DFT results

Ca5Pt2Ag2 [Cmce]
functional: r²SCAN
real part of the dielectric function at 633 nm: -5.1
imaginary dielectric function ε_2(633 nm): 10

Ba2AlGe3 [Fmmm]
functional: r²SCAN
real part of the dielectric function at 633 nm: 5.6
imaginary dielectric function ε_2(633 nm): 9.3

Ti2IrPd [P4/mmm]
functional: r²SCAN
real part of the dielectric function at 633 nm: -4.1
imaginary dielectric function ε_2(633 nm): 23

ZnGaSn2 [P4/mmm]
functional: r²SCAN
real part of the dielectric function at 633 nm: -48
imaginary dielectric function ε_2(633 nm): 20

Hf2TaC2 [C2/c]
functional: r²SCAN
real part of the dielectric function at 633 nm: 3.7
imaginary dielectric function ε_2(633 nm): 15

BaAu2Sn [R-3m]
functional: r²SCAN
real part of the dielectric function at 633 nm: -4.2
imaginary dielectric function ε_2(633 nm): 5.8

Ru2CrGa [Fm-3m]
functional: r²SCAN
real part of the dielectric function at 633 nm: 14
imaginary dielectric function ε_2(633 nm): 37

SrScBi [I4/mmm]
functional: r2SCAN+rVV10
real part of the dielectric function at 633 nm: 11
imaginary dielectric function ε_2(633 nm): 4.7

Pd12AgSn3 [P4/mmm]
functional: r²SCAN
real part of the dielectric function at 633 nm: -8.9
imaginary dielectric function ε_2(633 nm): 23

TiNiGe [Pnma]
functional: r²SCAN
real part of the dielectric function at 633 nm: 2.0
imaginary dielectric function ε_2(633 nm): 24

β-brass (CuZn) [Pm-3m]
functional: r²SCAN
real part of the dielectric function at 633 nm: -15
imaginary dielectric function ε_2(633 nm): 1.3

Li2CuP [P63/mmc]
functional: r²SCAN
real part of the dielectric function at 633 nm: 11
imaginary dielectric function ε_2(633 nm): 3.0